Computed values

At the PBEsol (partly with r2SCAN force constants) + T-matrix and Boltzmann transport level, an Al interstitial defect (Al_{i}) in zinc-blende GaAs (1×10²⁰ cm⁻³ of defects in the +1 charge state, neglecting phonon-carrier scattering) (remark: the same calculation in r2SCAN missed its lab check on dopants that give free carriers; the defect's scattering is probably a little low) shows a defect contribution to the mean phonon scattering rate at 0.5 THz of 0.051 ns⁻¹, a defect contribution to the mean phonon scattering rate at 1 THz of 1.3 ns⁻¹, a defect contribution to the mean phonon scattering rate at 1.5 THz of 44 ns⁻¹, a defect contribution to the mean phonon scattering rate at 2 THz of 67 ns⁻¹, a defect contribution to the mean phonon scattering rate at 3 THz of 54 ns⁻¹ and a defect contribution to the mean phonon scattering rate at 4 THz of 55 ns⁻¹. At the r2SCAN + T-matrix and Boltzmann transport level, Al-site Fe (Fe_{Al}) in zinc-blende AlAs (defect conc. 1E20/cm3, q = -1, 4 unpaired e⁻, excl. free-carrier scattering) (remark: this method missed its lab check on dopants that give free carriers; the defect's scattering is probably a little low; leaves out scattering by the defect's spin or reorientation) shows a defect contribution to the mean phonon scattering rate at 0.5 THz of 0.013 ns⁻¹, a defect contribution to the mean phonon scattering rate at 1 THz of 0.25 ns⁻¹, a defect contribution to the mean phonon scattering rate at 1.5 THz of 1.9 ns⁻¹, a defect contribution to the mean phonon scattering rate at 2 THz of 24 ns⁻¹, a defect contribution to the mean phonon scattering rate at 3 THz of 61 ns⁻¹ and a defect contribution to the mean phonon scattering rate at 4 THz of 44 ns⁻¹. At the PBEsol (partly with r2SCAN force constants) + T-matrix and Boltzmann transport level, Si on Ga's site in ZnInGaO4 (space group R3m) (ordered model, charge +1, no free-carrier scattering, 1e20 defects/cm³) (remark: the same calculation in r2SCAN missed its lab check on dopants that give free carriers; the defect's scattering is probably a little low; the real, disordered material conducts heat much less well) shows a defect contribution to the mean phonon scattering rate at 0.5 THz of 0.0052 ns⁻¹, a defect contribution to the mean phonon scattering rate at 1 THz of 0.077 ns⁻¹, a defect contribution to the mean phonon scattering rate at 1.5 THz of 0.40 ns⁻¹, a defect contribution to the mean phonon scattering rate at 2 THz of 1.6 ns⁻¹, a defect contribution to the mean phonon scattering rate at 3 THz of 19 ns⁻¹ and a defect contribution to the mean phonon scattering rate at 4 THz of 16 ns⁻¹. At the PBEsol (partly with r2SCAN force constants) + T-matrix and Boltzmann transport level, Sb on Al's site in wurtzite AlN (space group P63mc) (charge -2, no free-carrier scattering, 1e20 defects/cm³) (remark: the same calculation in r2SCAN missed its lab check on dopants that give free carriers; the defect's scattering is probably a little low; from a small supercell, whose images affect the defect strongly) shows a defect contribution to the mean phonon scattering rate at 2 THz of 150 ns⁻¹, a defect contribution to the mean phonon scattering rate at 3 THz of 93 ns⁻¹, a defect contribution to the mean phonon scattering rate at 4 THz of 300 ns⁻¹, a defect contribution to the mean phonon scattering rate at 6 THz of 200 ns⁻¹, a defect contribution to the mean phonon scattering rate at 8 THz of 210 ns⁻¹ and a defect contribution to the mean phonon scattering rate at 12 THz of 170 ns⁻¹. According to PBEsol (partly with r2SCAN force constants) + T-matrix and Boltzmann transport, In-site Pb (Pb_{In}) in zinc-blende InP (1×10²⁰ cm⁻³ of defects in the +1 charge state, neglecting phonon-carrier scattering) (remark: the same calculation in r2SCAN missed its lab check on dopants that give free carriers; the defect's scattering is probably a little low) has a defect contribution to the mean phonon scattering rate at 0.5 THz of 0.044 ns⁻¹, a defect contribution to the mean phonon scattering rate at 1 THz of 1.4 ns⁻¹, a defect contribution to the mean phonon scattering rate at 1.5 THz of 33 ns⁻¹, a defect contribution to the mean phonon scattering rate at 2 THz of 27 ns⁻¹ and a defect contribution to the mean phonon scattering rate at 3 THz of 4.8 ns⁻¹. At the PBEsol (partly with r2SCAN force constants) + T-matrix and Boltzmann transport level, P on Sn's site in rutile SnO2 (space group P42/mnm) (charge +1, no free-carrier scattering, 1e20 defects/cm³) (remark: the same calculation in r2SCAN missed its lab check on dopants that give free carriers; the defect's scattering is probably a little low) shows a defect contribution to the mean phonon scattering rate at 1.5 THz of 1.2 ns⁻¹, a defect contribution to the mean phonon scattering rate at 2 THz of 4.0 ns⁻¹, a defect contribution to the mean phonon scattering rate at 3 THz of 47 ns⁻¹, a defect contribution to the mean phonon scattering rate at 4 THz of 67 ns⁻¹, a defect contribution to the mean phonon scattering rate at 6 THz of 100 ns⁻¹ and a defect contribution to the mean phonon scattering rate at 8 THz of 130 ns⁻¹. At the PBEsol (partly with r2SCAN force constants) + T-matrix and Boltzmann transport level, N-site Cl (Cl_{N}) in c-BN (charge state +1, 1 unpaired electron, free-carrier scattering neglected, defect concentration 1 × 10²⁰ cm⁻³) (remark: the same calculation in r2SCAN missed its lab check on dopants that give free carriers; the defect's scattering is probably a little low; leaves out scattering by the defect's spin or reorientation; rough, as a distortion around the defect is nearly unstable; rough, as it relaxed to another structure than r2SCAN's; that move may be an artifact of one k-point) shows a defect contribution to the mean phonon scattering rate at 3 THz of 7.1 ns⁻¹, a defect contribution to the mean phonon scattering rate at 4 THz of 530 ns⁻¹, a defect contribution to the mean phonon scattering rate at 6 THz of 29 ns⁻¹, a defect contribution to the mean phonon scattering rate at 8 THz of 30 ns⁻¹, a defect contribution to the mean phonon scattering rate at 12 THz of 190 ns⁻¹ and a defect contribution to the mean phonon scattering rate at 16 THz of 140 ns⁻¹. At the HSE06 (partly with r2SCAN force constants) + T-matrix and Boltzmann transport level, Hf-site Mg (Mg_{Hf}) in monoclinic HfO2 (1×10²⁰ cm⁻³ of defects in the -2 charge state, neglecting phonon-carrier scattering) (remark: the same calculation in r2SCAN missed its lab check on dopants that give free carriers; the defect's scattering is probably a little low; the host's anharmonic force constants fit less well than usual) shows a defect contribution to the mean phonon scattering rate at 1.5 THz of 5.1 ns⁻¹, a defect contribution to the mean phonon scattering rate at 2 THz of 18 ns⁻¹, a defect contribution to the mean phonon scattering rate at 3 THz of 47 ns⁻¹, a defect contribution to the mean phonon scattering rate at 4 THz of 64 ns⁻¹, a defect contribution to the mean phonon scattering rate at 6 THz of 75 ns⁻¹ and a defect contribution to the mean phonon scattering rate at 8 THz of 94 ns⁻¹. According to HSE06 (partly with r2SCAN force constants) + T-matrix and Boltzmann transport, Cd on Si's site in 4H-SiC (space group P63mc) (4H polytype, hexagonal (h) Si site, charge -2, no free-carrier scattering, 1e20 defects/cm³) (remark: the same calculation in r2SCAN missed its lab check on dopants that give free carriers; the defect's scattering is probably a little low; from a small supercell, whose images affect the defect strongly) has a defect contribution to the mean phonon scattering rate at 2 THz of 1.3 ns⁻¹, a defect contribution to the mean phonon scattering rate at 3 THz of 20 ns⁻¹, a defect contribution to the mean phonon scattering rate at 4 THz of 650 ns⁻¹, a defect contribution to the mean phonon scattering rate at 6 THz of 75 ns⁻¹, a defect contribution to the mean phonon scattering rate at 8 THz of 71 ns⁻¹ and a defect contribution to the mean phonon scattering rate at 12 THz of 91 ns⁻¹. At the PBEsol (partly with r2SCAN force constants) + T-matrix and Boltzmann transport level, a Fe interstitial defect (Fe_{i}) in α-Al2O3 (1×10²⁰ cm⁻³ of defects in the +2 charge state, neglecting phonon-carrier scattering) (remark: the same calculation in r2SCAN missed its lab check on dopants that give free carriers; the defect's scattering is probably a little low) shows a defect contribution to the mean phonon scattering rate at 2 THz of 1.3 ns⁻¹, a defect contribution to the mean phonon scattering rate at 3 THz of 6.8 ns⁻¹, a defect contribution to the mean phonon scattering rate at 4 THz of 24 ns⁻¹, a defect contribution to the mean phonon scattering rate at 6 THz of 170 ns⁻¹, a defect contribution to the mean phonon scattering rate at 8 THz of 180 ns⁻¹ and a defect contribution to the mean phonon scattering rate at 12 THz of 190 ns⁻¹. At the HSE06 (partly with r2SCAN force constants) + T-matrix and Boltzmann transport level, Zn on Mg's site in MgO (space group Fm-3m) (neutral, 1e20 defects/cm³) (remark: the same calculation in r2SCAN missed its lab check) shows a defect contribution to the mean phonon scattering rate at 2 THz of 0.38 ns⁻¹, a defect contribution to the mean phonon scattering rate at 3 THz of 3.3 ns⁻¹, a defect contribution to the mean phonon scattering rate at 4 THz of 30 ns⁻¹, a defect contribution to the mean phonon scattering rate at 6 THz of 110 ns⁻¹, a defect contribution to the mean phonon scattering rate at 8 THz of 31 ns⁻¹ and a defect contribution to the mean phonon scattering rate at 12 THz of 27 ns⁻¹. At the HSE06 (partly with r2SCAN force constants) + T-matrix and Boltzmann transport level, a N interstitial defect (N_{i}) in C (space group Fd-3m) (1×10²⁰ cm⁻³ of defects in the +1 charge state, neglecting phonon-carrier scattering) (remark: the same calculation in r2SCAN missed its lab check on dopants that give free carriers; from a small supercell, whose images affect the defect strongly) shows a defect contribution to the mean phonon scattering rate at 4 THz of 1.8 ns⁻¹, a defect contribution to the mean phonon scattering rate at 6 THz of 14 ns⁻¹, a defect contribution to the mean phonon scattering rate at 8 THz of 180 ns⁻¹, a defect contribution to the mean phonon scattering rate at 12 THz of 270 ns⁻¹, a defect contribution to the mean phonon scattering rate at 16 THz of 160 ns⁻¹ and a defect contribution to the mean phonon scattering rate at 24 THz of 110 ns⁻¹. At the r2SCAN + T-matrix and Boltzmann transport level, Au on Zn's site in wurtzite ZnO (space group P63mc) (charge -1, Au relaxed off the site, no free-carrier scattering, 1e20 defects/cm³) (remark: this method missed its lab check on dopants that give free carriers; the defect's scattering is probably a little low) shows a defect contribution to the mean phonon scattering rate at 1.5 THz of 110 ns⁻¹, a defect contribution to the mean phonon scattering rate at 2 THz of 120 ns⁻¹, a defect contribution to the mean phonon scattering rate at 3 THz of 70 ns⁻¹ and a defect contribution to the mean phonon scattering rate at 4 THz of 67 ns⁻¹. At the r2SCAN + T-matrix and Boltzmann transport level, Ga-site Sb (Sb_{Ga}) in beta-Ga2O3 (q = +2 defects on Ga(oct) sites at 1E20/cm³, excl. free-carrier scattering) (remark: this method missed its lab check on dopants that give free carriers; the defect's scattering is probably a little low) shows a defect contribution to the mean phonon scattering rate at 1.5 THz of 0.98 ns⁻¹, a defect contribution to the mean phonon scattering rate at 2 THz of 4.8 ns⁻¹, a defect contribution to the mean phonon scattering rate at 3 THz of 26 ns⁻¹, a defect contribution to the mean phonon scattering rate at 4 THz of 62 ns⁻¹ and a defect contribution to the mean phonon scattering rate at 6 THz of 56 ns⁻¹. At the PBEsol (partly with r2SCAN force constants) + T-matrix and Boltzmann transport level, In-site Sb (Sb_{In}) in zinc-blende InAs (1×10²⁰ cm⁻³ of defects in the +2 charge state, neglecting phonon-carrier scattering) (remark: the same calculation in r2SCAN missed its lab check on dopants that give free carriers; the defect's scattering is probably a little low; the host's gap nearly or wholly closes in this functional) shows a defect contribution to the mean phonon scattering rate at 0.5 THz of 0.014 ns⁻¹, a defect contribution to the mean phonon scattering rate at 1 THz of 1.2 ns⁻¹, a defect contribution to the mean phonon scattering rate at 1.5 THz of 50 ns⁻¹ and a defect contribution to the mean phonon scattering rate at 2 THz of 38 ns⁻¹. According to r2SCAN + T-matrix and Boltzmann transport, Si on Ga's site in zinc-blende GaSb (space group F-43m) (charge +1, no free-carrier scattering, 1e20 defects/cm³) (remark: this method missed its lab check on dopants that give free carriers; the defect's scattering is probably a little low) has a defect contribution to the mean phonon scattering rate at 0.5 THz of 0.010 ns⁻¹, a defect contribution to the mean phonon scattering rate at 1 THz of 0.22 ns⁻¹, a defect contribution to the mean phonon scattering rate at 1.5 THz of 5.4 ns⁻¹, a defect contribution to the mean phonon scattering rate at 2 THz of 28 ns⁻¹ and a defect contribution to the mean phonon scattering rate at 3 THz of 0.53 ns⁻¹.